a-TiO2 slab with 4.1 surface OH per nm², HfCl4 adsorbed on a full inhibitor layer of (dimethylamino)trimethylsilane (bound by SiMe3(NMe2) + H* → SiC3H9* + C2H7N; 3.4 per nm²), less one molecule per cell,, 1.46 nm² periodic slab model
functional: r2SCAN+rVV10
remark: one patch of a glass that a learned potential made
minimum interatomic distance between Cl of the adsorbed molecule and Ti of the substrate surface: 2.62 Å
minimum interatomic distance between Hf of the adsorbed molecule and O of the substrate surface: 2.09 Å
height of the precursor Hf atom above the topmost heavy atom of the undisturbed layer: -2.6 Å
Bader charge of the adsorbate: -0.10 e

Pt(MeCp)Me3 adsorbed on 4H-SiC(0001), with one OH on each top Si atom, coverage 1.02 per nm², intact
functional: r2SCAN+rVV10
remark: an idealized termination
d_min(H_ads···O_surf), nonbonded: 2.35 Å

gas-phase DEA reaction CF3Br + e⁻ → CF3 + Br⁻
functional: B2GP-PLYP-D3(BJ)//ωB97X-D3(BJ)
remark: not checked against measurements
thermochemical threshold E_th(0 K): -0.38 eV

substrate-free HfO2 film 12 cation layers thick, cut parallel to the (112) plane of the tetragonal P42/nmc crystal, indexed with a = 3.6 Å, b = 3.6 Å, c = 5.2 Å, no adsorbates, symmetry imposed
functional: one-shot HSE06 on r2SCAN+rVV10 orbitals and geometries
remark: not checked against measurements; keeps its phase only while its symmetry is held; the k-mesh can miss a band edge
bulk-referenced electron affinity (average of the two surfaces): 0.50 eV

V_O defect in the interface region of a-Al2O3 on a-InGaZn4O7, 6.4 Å into the amorphous InGaZn4O7 from interface 1, total charge 0, reaction: the O vacancy + H2 → 2 H on its cations
functional: r2SCAN + harmonic transition-state theory
remark: one path at one site in one model; only H's modes are counted; no tunnelling; not checked against measurements
forward H/D kinetic isotope effect at 125 °C: 3.6
forward H/D kinetic isotope effect at 400 °C: 2.5
kinetic isotope effect on the reverse rate constant, k_H/k_D, at 125 °C: 2.2
kinetic isotope effect on the reverse rate constant, k_H/k_D, at 400 °C: 1.7

α-cristobalite SiO2(101) at a single-silanol coverage of 4.9 groups/nm², etch step (*O)2SiF2 + MeOH(g) → (*O)SiF2(OCH3) + *OH (MeOH breaking the Si-O back bond; once the site has reacted with 1 HF), lateral cell size: 1.63 nm²
functional: r2SCAN+rVV10
equilibrium length of the product's new Si-O bond: 1.61 Å
equilibrium length of the product's new O-H bond: 0.97 Å

[Sn(HO2)2(OH)4]²⁻ dissolved in water, octahedral, singlet, ligand bound by 2 O, protonated at O ×2; ligand, in any protonation state: peroxide
functional: B3LYP-D4/C-PCM with no outer waters
highest harmonic frequency: 3799 1/cm

bare W(110), band of the in-plane vibration of H bonded to three W (mixed with the up-and-down vibration of H bonded to three W; the higher in wavenumber of 2 such; 2 modes per cell) at the reacting site after the step H2 → H* + H* (H2 dissociates at a bond to H), 1.1 nm² cell
functional: DFT (PBEsol)
remark: such values missed their lab check in r2SCAN+rVV10; the product may have lower forms
harmonic vibrational frequency (intensity-weighted average): 837 1/cm

Ru(acac)2* + O* → Ru(CH3C(O)CHC(CH2)O)(acac)* + OH* on Ru(10-15), acac: acetylacetonate
functional: harmonic transition-state theory on RPBE//rev-vdW-DF2
remark: the barrier may be too low, as DFT didn't follow the whole path
log10 of the forward rate constant in site⁻¹ s⁻¹ at 200 °C and unit coverages: -4.0
log10 of the forward rate constant in site⁻¹ s⁻¹ at 300 °C and unit coverages: -1.2
log10 of the forward rate constant in site⁻¹ s⁻¹ at 400 °C and unit coverages: 0.8
log10 of the reverse rate coefficient in s⁻¹ per surface site at 300 °C, for unit coverages of the reacting species: -3.1

Ge(100)-(2×1) with H-Ge-Ge-H surface dimers (one H per dimer atom), methylsilane adsorbed, 1.28 nm² periodic slab model
functional: r2SCAN+rVV10
adsorption-induced change in cell dipole moment, positive with the positive end outward: 0.09 e Å
zero-point energy (ZPE) contribution to the adsorption energy: 0.02 eV
harmonic-limit adsorption entropy at 250 °C, 1 bar: -127 J/(mol K)

amorphous Ga-Zn oxide (Ga:Zn = 1:1), O atom (bonded to 2 Ga and 1 Zn at 1.86 to 1.96 Å), defect-free, quenched sample 2
functional: HSE06 on r2SCAN geometries
remark: such values missed their lab check; a learned potential made the glass
C_Q(¹⁷O): 5.03 MHz

appearance of Ag⁺ from gas-phase AgI under electron impact (co-products: I + 2 e⁻)
functional: r2SCAN-D4//ωB97X-D3(BJ)
remark: not checked against measurements; includes a large, rough spin-orbit shift
thermochemical threshold E_th(0 K): 10.22 eV